According to r2SCAN+rVV10, P-3m1 Ge2Sb2Te5(0001) on R-3m SnSb2Te4(0001) has a separation work of 0.343 J m-2, a d_min (film–substrate) of 3.84 angstrom and an interface dipole barrier of 0.00997 eV.
Measurements on Co (Fm-3m) find a mean surface energy of 1.95 J/m² (solid at melting point). According to DFT (r2SCAN), the (331) surface of fcc Co has a surface energy per unit area of 2.7 J m-2.
At the r2SCAN+rVV10 level, NiAl(110) on AlF3(10−10) (rhombohedral trifluoride structure) shows an interfacial distance of 2.49 angstrom.
At the HSE06+SOC level, Mg0.25Zn0.75O/ZnO on Mg0.3125Zn0.6875O(0001) shows a conduction band offset of the second layer with respect to the first layer of -0.362 eV, a calculated band gap of the first layer of 3.04 eV and a calculated band gap of the second layer of 2.47 eV.
According to r2SCAN+rVV10, tetragonal CuGaS2(101) with a tetragonal TbAsO4(100) overlayer has a separation work of 0.395 J m-2, a d_min (film–substrate) of 2.00 angstrom and an interface dipole barrier of -0.793 eV.
At the r2SCAN+rVV10 with HSE06 band edges level, C2/m Sc2Si2O7(110) on P-3m1 HfSe2(0001) shows a valence band offset of the film with respect to the substrate of -2.33 eV and a conduction band offset of the film with respect to the substrate of 3.06 eV.
At the r2SCAN+rVV10 level, cubic ZrO2(110) with a hexagonal Ti(0001) overlayer (remark: this method failed a lab check: work of separation) shows a separation work of 2.90 J m-2.
According to DFT (r2SCAN), a film of C49-TiSi2 on InGaAs2(110) has an interface energy per unit area of 0.505 J m-2.
According to r2SCAN+rVV10, tetragonal MgTa2O6(100) with a hexagonal BaAgSb(10-10) overlayer has a separation work of 0.332 J m-2, a d_min (film–substrate) of 2.50 angstrom and an interface dipole barrier of -1.02 eV.
At the r2SCAN+rVV10 with HSE06 band edges level, orthorhombic LaAsTe(100) on a hexagonal MoTe2(0001) substrate shows a valence band offset of the film with respect to the substrate of 0.742 eV and a conduction band offset of the film with respect to the substrate of -0.0116 eV.
At the r2SCAN+rVV10 with HSE06 band edges level, the Ag(111)–1L-GaS interface (remark: this method failed a lab check: a barrier's change between two contacts, against spectra) shows a barrier height ΦBn of 0.486 eV and a barrier height ΦBp of 2.79 eV.
At the a dielectric-dependent hybrid+SOC level, the LaScO3/KNbO3 heterojunction, pseudomorphic on KNbO3(001) shows a valence band offset of the first layer with respect to the second layer of -0.103 eV, a calculated band gap of the first layer of 6.20 eV and a calculated band gap of the second layer of 2.89 eV.
At the r2SCAN+rVV10 level, a WSSe/WTeSe heterobilayer shows an interlayer binding energy of 17.7 meV/Å^2, an interlayer distance of 3.54 angstrom and an interfacial dipole step ΔV of -0.0337 eV.
At the r2SCAN+rVV10 with HSE06 band edges level, cubic ZnS(100) on a cubic AlP(100) substrate, lattice match 2 shows a valence band offset of the film with respect to the substrate of -0.198 eV and a conduction band offset of the film with respect to the substrate of 0.940 eV.
At the r2SCAN+rVV10 level, W(100) (Im-3m) with a hexagonal WC(10-10) overlayer shows a separation work of 5.96 J m-2, a d_min (film–substrate) of 2.03 angstrom and a Φ(film) − Φ(substrate) of 1.07 eV.
According to r2SCAN+rVV10, tetragonal XeIF7(001) with a tetragonal Fe2B(001) overlayer (remark: this method failed a lab check: work of separation) has a separation work of 3.71 J m-2.
According to r2SCAN+rVV10, a LaOCl/BiTeBr heterobilayer has an interlayer binding energy of 9.47 meV/Å^2, an interlayer distance of 3.33 angstrom and an interfacial dipole step ΔV of -0.0222 eV.
At the HSE06 with r2SCAN's spin-orbit shift level, PbBi2Te4 on WSe2 shows a calculated band gap of the bottom layer of 1.72 eV.
At the r2SCAN+rVV10 level, orthorhombic PtGe2(110) with a cubic LaSe(100) overlayer shows a separation work of 1.61 J m-2, a d_min (film–substrate) of 2.82 angstrom and a Φ(film) − Φ(substrate) of -2.14 eV.
According to r2SCAN with HSE06 band edges, Er on ZnS(001) (remark: this method failed a lab check: a barrier's change between two contacts on one III–V crystal; this method failed a lab check: a barrier's change between two nitrides or other such compounds on Si or Ge; 4f levels left out) has a barrier height ΦBn of 1.39 eV and a barrier height ΦBp of 1.97 eV.
At the r2SCAN+rVV10 level, tetragonal CuAlTe2(110) with a hexagonal YSi2(11-20) overlayer, lattice match 2 shows a d_min (film–substrate) of 2.29 angstrom and an interface dipole barrier of -0.663 eV.
According to r2SCAN+rVV10 with HSE06 band edges, rhombohedral NaLuS2(10-14) on a cubic SrTiO3(100) substrate has a valence band offset of the film with respect to the substrate of 1.84 eV and a conduction band offset of the film with respect to the substrate of 1.75 eV.
At the r2SCAN+rVV10 level, P21/c NdCuS2(110) on P-4m2 Ga2AsP(100) [zincblende (110)] shows a separation work of 0.746 J m-2, a d_min (film–substrate) of 2.34 angstrom and an interface dipole barrier of -0.382 eV.
At the r2SCAN+rVV10 level, Fm-3m Ag(111) on P-6m2 GaSe(0001) (remark: this method failed a lab check: work of separation) shows a separation work of 0.514 J m-2.